First-principles data

1. amorphous Ga2O3 (a-Ga2O3), Ga atom (neighbours O at 1.92, 1.96, 1.97, 2.09, 2.14 and 2.17 Å; nearest metal Ga at 3.08 Å; 4.97 Å from the defect) at interstitial H (charge 0; as a hydroxyl; nearest metals Ga at 2.4 Å, Ga at 2.6 Å, Ga at 2.6 Å, Ga at 3.2 Å and Ga at 3.2 Å): DFT (r2SCAN) (remark: not checked against measurements; a learned potential made the glass; this method's Ga and In couplings were 30 to 70% too small in two measured radicals; the isotropic part lacks core polarization; this form is never the stable one in HSE06) ⁶⁹Ga Fermi-contact hyperfine constant 249 MHz, principal ⁶⁹Ga hyperfine coupling constant of smallest magnitude 244 MHz, intermediate-magnitude ⁶⁹Ga A-tensor principal component 245 MHz, principal ⁶⁹Ga HFCC (largest in magnitude) 257 MHz
2. free-standing (001) slab of polar orthorhombic (Pca21) HfO2 with 6 cation layers, polar axis along c, uptake of 2 H2O per face per 26 Å² cell, face polarity as cut: HSE06 on r2SCAN+rVV10 geometries (remark: not checked against measurements; the film left that phase as it relaxed, and what it became depends on the search; sensitive to the arrangement of H; the k-mesh can miss a band edge) IP of the P+ surface 7.83 eV, ionization potential (IP) of the negative polar face 7.82 eV, E_vac − E_CBM at the positive polar face 2.06 eV, EA of the negatively polarized surface 2.05 eV, calculated E_gap (counting any surface states) 5.8 eV
3. WSi2 (tungsten disilicide), surface step with line direction [1-10] on the (110) plane, C11b structure, unreconstructed, one layer high, from the vicinal (2 2 -1) surface with terraces 15.6 Å wide, third lowest-energy edge termination in PBEsol at midway chemical potentials, whose least coordinated atom is W with 5 neighbours, with 1 fewer Si atom per period than the crystal and its terraces would have, mean over the Si atoms with 8 neighbours within 3.13 Å: DFT (PBEsol) atomic shift from the bulk-truncated position perpendicular to the vicinal plane (positive toward the vacuum) 0.03 Å, mean bond-length relaxation (d − d_bulk)/d_bulk 0.3 %
4. Br-covered Ir(111) at a coverage of 15.7 Br atoms/nm², starting from the clean surface, reaction Br(g) → Br(surface), 0.76 nm² surface cell: rev-vdW-DF2//r2SCAN+rVV10 (remark: r2SCAN+rVV10 missed its lab check; a rebuilt layer, which a real surface needn't reach) mean ΔE_rxn from zero up to this coverage -2.16 eV
5. the gas-phase dissociation MoCpCl(CO) → MoCpCl + CO: ωB97M-V//ωB97X-D3(BJ) (remark: not checked against measurements) BDE(0 K) 1.26 eV
6. amorphous InGaZnO_x (In/Ga/Zn molar ratio 2/1/2), O atom (bonded to 3 In and 1 Zn at 1.93 to 2.41 Å), pristine, quenched model 2: LAK on r2SCAN geometries (remark: such values missed their lab check; a learned potential made the glass) electric quadrupole coupling constant C_Q of the O-17 nucleus 3.41 MHz
7. N substituting for O near the a-Al2O3/a-InGaZnO4 interface, depth in a-InGaZnO4 = 0.2 Å, relative to interface 1: TASK (remark: one site in one model; a metastable level in HSE06; the glass itself may hold the carrier; the same calculation in HSE06 missed its lab check) thermodynamic transition level ε(+1/0) relative to the valence band maximum of amorphous InGaZnO4 0.92 eV
8. amorphous InGaZnO_x (In/Ga/Zn molar ratio 4/1/1), In atom (bonded to 5 O and 1 H; to 6 O without the defect; 2.18 Å from the defect) at an O vacancy holding two H (charge 0; as two H on metals; the missing O was bonded to 3 In and 1 Ga; nearest metals In at 2.2 Å, In at 2.2 Å, In at 2.2 Å, Ga at 2.3 Å and In at 3.1 Å): LAK on r2SCAN geometries (remark: such values missed their lab check, which had only other elements; a learned potential made the glass) ¹¹⁵In C_Q 132 MHz
9. Cl on O's site in amorphous In-Ga-Zn oxide (In:Ga:Zn = 5:1:6), mean over sites: DFT (r2SCAN) (remark: a learned potential made the glass; not checked against measurements) ΔE_rxn of O vacancy filling (½Cl2 reference, charge 0 → +1, EF = EC, negative when favored) -2.19 eV, ΔE_rxn of O vacancy filling (½Cl2 reference, charge +2 → +1, EF = EC, negative when favored) -1.55 eV
10. bare C54-TiSi2(001), surface Ti atom (bonded to H and 8 Si, and to C and Ga of the adsorbate; 0.1 Å above the adsorbate-free surface's top heavy atom) beside intact adsorbed GaMe3, coverage 0.64 per nm²: r2SCAN ΔSCF on r2SCAN+rVV10 geometries (remark: its lab check passed, but had no case like this; the thin slab distorts; the surface is metastable, as it has a lower form; at best metastable, as a reacted form is lower) Ti 2p3/2 relative binding energy (substrate line set to zero) 0.68 eV, initial-state contribution to the substrate-referenced titanium 2p3/2 binding-energy shift 1.05 eV, Ti 2p3/2 core-level shift from the substrate line (final-state part only) -0.37 eV
11. Si at the coincidence interface of Cu(111) with Ti-terminated TiN(111), one solute atom per 0.66 nm², matched at 4:3 surface cells, rotated by 30°, TiN strained by -2.4% and -2.4%: DFT (PBEsol) (remark: not checked against measurements; an idealized interface, with no sites tried inside the TiN) segregation energy at the preferred site with respect to the substitutional position in bulk Cu (negative = exothermic) -0.55 eV
12. zinc-blende gallium arsenide (space group F-43m, cubic), vacant As lattice site, q = +3, without phonon-carrier scattering: r2SCAN + T-matrix and Boltzmann transport (remark: this method missed its lab check on dopants that give free carriers; the defect's scattering is probably a little low; a lower structure may have been missed; this charge state may not be the stable one) lattice thermal conductivity (LTC) with 1 × 10^17 defects/cm^3 at T = 300 K 42.4 W/(m·K), κph (T = 300 K, n_def = 1 × 10¹⁸ cm⁻³) 41.2 W/(m·K), lattice heat conductivity for 1 × 10¹⁹ defects per cubic centimeter at 300 K 33.2 W/(m·K), lattice thermal conductivity (LTC) with 1 × 10^20 defects/cm^3 at T = 300 K 15.8 W/(m·K), κph (T = 300 K, n_def = 1 × 10²¹ cm⁻³) 5.24 W/(m·K)